Simulation summary

compound	system	theory	remark	mean length of the stretching bonds [Å]
H-terminated Ge(110) (apart from the reaction site)	band of the Ge-H stretch of GeH bonded to three Ge (one mode per cell) at the reacting site before the step PH3(g) → PH2* + H* (at two bonded surface atoms (bare Ge and bare Ge)), 1.4 nm² cell	rev-vdW-DF2	-	1.566
hydroxylated bixbyite In2O3(111), with 3.4 bridging OH per nm²	band of the antisymmetric Hf-Cl stretch of Cl bonded to Hf (mixed with the skeletal bend at In bonded to six O; antisymmetric In-O stretch of OH bonded to three In; the lower in wavenumber of 2 such; one mode per cell) at the reacting site after the step O-H* + HfCl4 → O-HfCl3* + HCl, 1.8 nm² cell	rev-vdW-DF2	the product may have lower forms	2.433